At the r2SCAN+rVV10 level, zincblende AlN with 2.08% of the cations replaced by Mg and 2.08% of the anions by O (stress-free, one quasi-random Al47MgN47O cell) shows a volume per cation site of 20.86 Å³.
According to HSE06, a nearest-neighbor C_Si–N_Si pair in diamond cubic silicon (charge 0, spin 1/2, about C3v symmetry, nucleus: Si with 4 Si at 2.35 to 2.36 Å, 5.54 Å from the atom with the most spin, mean of 3 alike) (remark: sensitive to the k-mesh) has a net spin on the atom (in its Voronoi cell) of 0.014 electrons, a net s spin on the atom (in its PAW sphere) of 0.001 electrons and a net p spin on the atom (in its PAW sphere) of 0.005 electrons.
At the rev-vdW-DF2//r2SCAN+rVV10 level, the reaction O-H* + MoO2Cl2 → O-MoO2Cl* + HCl at a full inhibitor layer of (dimethylamino)trimethylsilane (bound by SiMe3(NMe2) + H* → SiC3H9* + C2H7N; 3.9 per nm²) on amorphous Ta2O5 with 4.7 OH per nm² (1.27 nm² cell) (remark: not checked against measurements; from a constrained structure, not a true saddle; one patch of a glass that a learned potential made; the constraint may raise the top; the slab has a lower form; the true top may be higher) shows a transition-state energy (relative to the separated reactants) of 2.37 eV, an activation barrier (from the adsorbed state) of 2.72 eV and a shift of the transition-state energy by the inhibitor (inhibited less uninhibited surface, each at its best site) of 3.50 eV.
At the r2SCAN+rVV10 level, a free-standing (-111) slab of monoclinic (P21/c) HfO2 with 5 cation layers (with 2 × (O replaced by NH) on each face per 44 Å² cell) (remark: not checked against measurements) shows a spacing between cation layers 1 and 2 (counted from the surface, mean of both faces) of 3.104 Å and a spacing between cation layers 2 and 3 (counted from the surface, mean of both faces) of 3.147 Å.
At the ωB97X-D3(BJ) level, gaseous NH2 (name: amino radical) shows a harmonic wavenumber (mode 1 of 3 in ascending order) of 1538 cm-1, a harmonic wavenumber (mode 2 of 3 in ascending order) of 3392 cm-1 and a harmonic wavenumber (mode 3 of 3 in ascending order) of 3484 cm-1.
At the r2SCAN level, β-Ga2O3 (C2/m) with Cl on 5.56% of the O sites (3.2×10²¹ cm⁻³) (periodic array of neutral dopants, site beside 3 Ga (1 of them tetrahedral), at the undoped r2SCAN lattice, no spin-orbit coupling) (remark: not checked against measurements) shows a dopant scattering potential for electrons (rms matrix element times cell volume, between states 0.87 Å⁻¹ apart and 1.74 eV from the band edge) of 25 eV Å³.
At the optB88-vdW//rev-vdW-DF2 level, CH3CH(CH2)OH on Ir(111) (remark: the same calculation in rev-vdW-DF2 missed its lab check) shows a formation energy (against CH4(g), H2O(g) and H2(g)) of 1.53 eV.
At the r2SCAN+rVV10//rev-vdW-DF2 level, the CuAl (110) surface in C2/m, monoclinic (outer planes as cut: Al/Cu/Al/Al at depths of 0.0/0.4/0.8/1.3 Å, axes: 12.1 × 4.1 × 6.9 Å) (remark: not checked against measurements; the surface reconstructs far from this termination) shows a work function of 4.52 eV.
At the r2SCAN level, a nearest-neighbor C_O–N_O pair in alpha-quartz silica in P3_221, trigonal (charge +1, C1 symmetry, local vibrational mode: the 2nd highest of 2, in a phonon gap) (remark: may lie within the host's longitudinal optical band) shows a share of the mode's kinetic energy (on the defect's C) of 0.59, a share of the mode's kinetic energy (on the defect's N) of 0.26, a share of the mode's kinetic energy (on a Si 1.94 Å from the defect's C) of 0.05 and an angle of the motion from the c axis (for the defect's C) of 52 degrees.
According to r2SCAN ΔSCF on HSE06 geometries, a Hf atom (bonded to 5 O at 1.98 to 2.25 Å; 2.3 Å from the defect's centre; 2.0 Å into the amorphous HfO2 from the interface) at an O vacancy (charge +2; 3.1 Å into the amorphous HfO2 from the interface) in a stack of amorphous HfO2 on amorphous Al2O3 (remark: atoms' shifts narrowly missed their lab check; one small model of the interface; the frozen core made Hf's shifts 21% too large in test molecules) has a core-level Hf 4f binding-energy shift (relative to the same atom without the defect) of 1.21 eV.
According to rev-vdW-DF2, a single BN sheet placed on a single polar sheet of CuBiP2Se6 (√7×√7 on 1×1 cells, rotated by 19°, the polar layer strained to fit, the polar layer's dipole towards BN, which lies on its side with the Cu) (remark: not checked against measurements) has a valence band offset (BN's edge minus the polar layer's) of -0.454 eV, a valence band edge of BN relative to the vacuum below the polar layer of -6.492 eV, a conduction band offset (BN's edge minus the polar layer's) of 3.023 eV and a conduction band edge of BN relative to the vacuum below the polar layer of -1.852 eV.
At the r2SCAN+rVV10 level, a freestanding ZrO2 membrane with (010) faces and 6 cation layers, derived from the polar oIII polymorph (Pca2_1) (polar axis c, with 2 HF taken up on each face per 27 Å² cell) (remark: not checked against measurements; sensitive to the arrangement of H; the k-mesh can miss a band edge) shows an electron affinity (from the bulk band edge, face with the higher vacuum level) of 2.90 eV and an electron affinity (from the bulk band edge, face with the lower vacuum level) of 2.75 eV.
According to r2SCAN-D4//ωB97X-D3(BJ), the gas-phase dissociation WF5(NHMe) → WF4(NHMe) + F (remark: not checked against measurements) has a bond dissociation energy at 0 K of 4.77 eV.
According to r2SCAN, a Ga atom (neighbours O at 1.82, 1.88 and 1.89 Å; nearest metal Zn at 3.16 Å; 1.81 Å from the defect) with the most spin in its sphere at an O vacancy (charge +1; the missing O was bonded to 2 Ga and 1 Zn; nearest metals Ga at 1.8 Å, Zn at 2.1 Å, Ga at 2.6 Å, Zn at 3.2 Å and Ga at 3.5 Å) in non-crystalline Ga-Zn oxide of metal composition Ga:Zn = 1:1 (remark: not checked against measurements; a learned potential made the glass; this method's Ga and In couplings were 30 to 70% too small in two measured radicals; the isotropic part lacks core polarization; this form is never the stable one in HSE06) has an isotropic ⁶⁹Ga hyperfine coupling of 2270 MHz, a principal ⁶⁹Ga hyperfine value (smallest in size) of 2197 MHz, a principal ⁶⁹Ga hyperfine value (middle in size) of 2197 MHz and a principal ⁶⁹Ga hyperfine value (largest in size) of 2417 MHz.
At the HSE06 level, a Li_Zn center in InGaZnO4 (IGZO) in P2/m, monoclinic (Ga and Zn ordered in rows, charge +1, spin 1, about C1 symmetry, nucleus: O with 1 Ga at 1.91 Å, 1 Li at 1.97 Å and 1 Zn at 2.03 Å, with the most spin, mean of 2 alike) shows an isotropic ¹⁷O hyperfine coupling a of -25.7 MHz, an axial ¹⁷O hyperfine coupling b (A∥ = a + 2b) of -62.2 MHz, a quadrupole coupling eQVzz/h of ¹⁷O of -13.0 MHz, a field-gradient asymmetry η of 0.39, a net spin on the atom (in its Voronoi cell) of 0.817 electrons and a net s spin on the atom (in its PAW sphere) of 0.012 electrons.
At the binary-encounter-Bethe (BEB) theory on Hartree-Fock orbitals with an ωB97M-V threshold level, gaseous GaMe2(NMe2) (name: (dimethylamido)dimethylgallium) (remark: not checked against measurements) shows a total electron-impact ionization cross section at 50 eV of 15.9 Å², a total electron-impact ionization cross section at 70 eV of 16.9 Å², a total electron-impact ionization cross section at 100 eV of 16.5 Å², a total electron-impact ionization cross section at 200 eV of 13.2 Å², a total electron-impact ionization cross section at 500 eV of 7.93 Å² and a total electron-impact ionization cross section at 1000 eV of 4.89 Å².